{"formula": "AlH3(N(CH3)3) adsorbed on Rh(111) precovered with 1.9 acac per nm²", "case": "1.57 nm² cell, acac: acetylacetonate", "xc": "optB88-vdW//rev-vdW-DF2", "remark": "the same calculation in rev-vdW-DF2 missed its lab check on clean surfaces; it may split as it lands; the clean surface's cell may differ in width", "adsorption energy penalty vs. the clean surface (positive = weaker binding) [eV]": 0.23}
{"formula": "O(ads) on Mo(321) precovered with C5H5 at 2.4 groups/nm²", "case": "in-plane cell area 1.67 nm²", "xc": "optB88-vdW//rev-vdW-DF2", "remark": "the same calculation in rev-vdW-DF2 missed its lab check on clean surfaces; the layer has a lower arrangement that the search missed; the clean surface's cell may differ in width", "adsorption energy penalty vs. the clean surface (positive = weaker binding) [eV]": 0.06}
{"formula": "HCO on the Ru(10-15) surface at a 2,3-dimethyl-1,3-butadiene precoverage of 1.2 molecules nm⁻²", "case": "1.69 nm² cell, dmbd: 2,3-dimethylbutadiene", "xc": "RPBE//rev-vdW-DF2", "remark": "the same calculation in rev-vdW-DF2 missed its lab check on clean surfaces; the clean surface's cell may differ in width", "adsorption energy penalty vs. the clean surface (positive = weaker binding) [eV]": -0.01}
{"formula": "OH adsorbed on Ir(211) precovered with 1.6 (Cp) per nm²", "case": "1.82 nm² cell", "xc": "RPBE//rev-vdW-DF2", "remark": "the same calculation in rev-vdW-DF2 missed its lab check on clean surfaces; the clean surface's cell may differ in width", "adsorption energy penalty vs. the clean surface (positive = weaker binding) [eV]": 0.11}
{"formula": "Ti(CH3CH(CH3)O)4 adsorbed on Si-terminated C54-TiSi2(111) precovered with 2.8 CH3CH(CH3)O per nm²", "case": "in-plane cell area 1.82 nm²", "xc": "RPBE//rev-vdW-DF2", "remark": "the same calculation in rev-vdW-DF2 missed its lab check on clean surfaces; the surface itself rearranges; the search may have missed a lower arrangement of the layer; the clean surface was searched harder than the layer; it binds differently on the clean surface", "adsorption energy penalty vs. the clean surface (positive = weaker binding) [eV]": 0.66}
{"formula": "Al(CH₃)₂ on NiAl(110) with mixed Al/Ni termination and an iPr-amd precoverage of 1.2 per nm²", "case": "1.64 nm² cell, iPr-amd: N,N'-diisopropylacetamidinate", "xc": "RPBE//rev-vdW-DF2", "remark": "the same calculation in rev-vdW-DF2 missed its lab check on clean surfaces; the clean surface's cell may differ in width", "adsorption energy penalty vs. the clean surface (positive = weaker binding) [eV]": 0.45}
{"formula": "atomic H adsorbed on Co/Si-terminated CoSi(100) precovered with 2.6 acac per nm²", "case": "1.56 nm² cell, acac: acetylacetonate", "xc": "optB88-vdW//rev-vdW-DF2", "remark": "the same calculation in rev-vdW-DF2 missed its lab check on clean surfaces; the clean surface's cell may differ in width", "adsorption energy penalty vs. the clean surface (positive = weaker binding) [eV]": 0.10}